Eu4N2HBr (R-3m)
functional: DFT (r2SCAN)
unscreened intraband plasma energy: 0.96 eV
unscreened plasma energy (minimum over polarisation directions): 0.39 eV
energy of the lowest plasmon mode: 11.96 eV
solar absorptance at zero transmittance: 76 %
fraction of daylight transmitted by a 10-nm-thick film: 77 %
hyperbolic window width: 0.00 eV

TiNiSb (F-43m)
functional: DFT (r2SCAN)
unscreened intraband plasma energy: 2.35 eV
solar absorptance at zero transmittance: 57 %
fraction of daylight transmitted by a 10-nm-thick film: 24 %
mean imaginary part of the interband dielectric function from 800 to 2500 nm: 9.7

SrCaPd4In2 (P-6m2)
functional: DFT (r2SCAN)
unscreened intraband plasma energy: 5.70 eV
unscreened plasma energy (minimum over polarisation directions): 3.90 eV
energy of the lowest plasmon mode: 9.84 eV
negative of the ratio of the real to the imaginary part of the permittivity at 633 nm: 0.32
solar absorptance at zero transmittance: 32 %
fraction of daylight transmitted by a 10-nm-thick film: 43 %

Hf2MoCu (Fm-3m)
functional: DFT (r2SCAN)
unscreened intraband plasma energy: 4.66 eV
energy of the lowest plasmon mode: 13.65 eV
negative of the ratio of the real to the imaginary part of the permittivity at 633 nm: 0.28
solar absorptance at zero transmittance: 38 %
fraction of daylight transmitted by a 10-nm-thick film: 22 %
mean imaginary part of the interband dielectric function from 800 to 2500 nm: 49

Mn3Co (P4/mmm)
functional: DFT (r2SCAN)
unscreened intraband plasma energy: 3.65 eV
unscreened plasma energy (minimum over polarisation directions): 3.52 eV
energy of the lowest plasmon mode: 14.63 eV
solar absorptance at zero transmittance: 46 %
fraction of daylight transmitted by a 10-nm-thick film: 16 %
hyperbolic window width: 0.00 eV

Hf2Cu5Zn5 (Pmmm)
functional: DFT (r2SCAN)
unscreened intraband plasma energy: 4.32 eV
unscreened plasma energy (minimum over polarisation directions): 3.55 eV
energy of the lowest plasmon mode: 13.08 eV
negative of the ratio of the real to the imaginary part of the permittivity at 633 nm: 0.58
solar absorptance at zero transmittance: 36 %
fraction of daylight transmitted by a 10-nm-thick film: 32 %

Zr2GaAl2 (Fdd2)
functional: DFT (r2SCAN)
unscreened intraband plasma energy: 3.14 eV
unscreened plasma energy (minimum over polarisation directions): 2.53 eV
energy of the lowest plasmon mode: 15.98 eV
solar absorptance at zero transmittance: 47 %
fraction of daylight transmitted by a 10-nm-thick film: 23 %
hyperbolic window width: 0.00 eV

HfTi3 (P63/mmc)
functional: DFT (r2SCAN)
unscreened intraband plasma energy: 3.64 eV
energy of the lowest plasmon mode: 9.53 eV
solar absorptance at zero transmittance: 40 %
fraction of daylight transmitted by a 10-nm-thick film: 16 %
hyperbolic window width: 0.00 eV
mean imaginary part of the interband dielectric function from 800 to 2500 nm: 39

Sc4NiZnGa2 (R-3m)
functional: DFT (r2SCAN)
unscreened intraband plasma energy: 3.33 eV
energy of the lowest plasmon mode: 13.81 eV
solar absorptance at zero transmittance: 49 %
fraction of daylight transmitted by a 10-nm-thick film: 25 %
hyperbolic window width: 0.00 eV
mean imaginary part of the interband dielectric function from 800 to 2500 nm: 22

Fe2Co (I4/mmm)
functional: DFT (r2SCAN)
unscreened intraband plasma energy: 6.81 eV
unscreened plasma energy (minimum over polarisation directions): 6.67 eV
energy of the lowest plasmon mode: 6.92 eV
negative of the ratio of the real to the imaginary part of the permittivity at 633 nm: 0.10
solar absorptance at zero transmittance: 37 %
fraction of daylight transmitted by a 10-nm-thick film: 26 %

U3Sb4 (I-43d)
functional: r2SCAN+rVV10
unscreened intraband plasma energy: 1.21 eV
energy of the lowest plasmon mode: 15.61 eV
solar absorptance at zero transmittance: 51 %
fraction of daylight transmitted by a 10-nm-thick film: 24 %
mean imaginary part of the interband dielectric function from 800 to 2500 nm: 26

Sn2Se2S (Cmc21)
functional: r2SCAN+rVV10
unscreened intraband plasma energy: 4.02 eV
unscreened plasma energy (minimum over polarisation directions): 2.66 eV
energy of the lowest plasmon mode: 17.16 eV
solar absorptance at zero transmittance: 54 %
fraction of daylight transmitted by a 10-nm-thick film: 37 %
hyperbolic window width: 0.59 eV

Sc2Mg3Al2 (Cmmm)
functional: DFT (r2SCAN)
unscreened intraband plasma energy: 3.32 eV
unscreened plasma energy (minimum over polarisation directions): 2.59 eV
energy of the lowest plasmon mode: 13.27 eV
negative of the ratio of the real to the imaginary part of the permittivity at 633 nm: 0.56
solar absorptance at zero transmittance: 32 %
fraction of daylight transmitted by a 10-nm-thick film: 23 %

HfZrIn2 (Cmmm)
functional: DFT (r2SCAN)
unscreened intraband plasma energy: 5.04 eV
unscreened plasma energy (minimum over polarisation directions): 4.12 eV
energy of the lowest plasmon mode: 14.18 eV
solar absorptance at zero transmittance: 47 %
fraction of daylight transmitted by a 10-nm-thick film: 28 %
hyperbolic window width: 0.00 eV

MgAg2Zn (P4/mmm)
functional: DFT (r2SCAN)
unscreened intraband plasma energy: 8.79 eV
unscreened plasma energy (minimum over polarisation directions): 8.72 eV
energy of the lowest plasmon mode: 8.37 eV
negative of the ratio of the real to the imaginary part of the permittivity at 633 nm: 0.98
solar absorptance at zero transmittance: 18 %
fraction of daylight transmitted by a 10-nm-thick film: 26 %

Sc2BiO (P4/nmm)
functional: DFT (r2SCAN)
unscreened intraband plasma energy: 3.26 eV
unscreened plasma energy (minimum over polarisation directions): 0.93 eV
energy of the lowest plasmon mode: 13.74 eV
solar absorptance at zero transmittance: 56 %
fraction of daylight transmitted by a 10-nm-thick film: 38 %
hyperbolic window width: 0.25 eV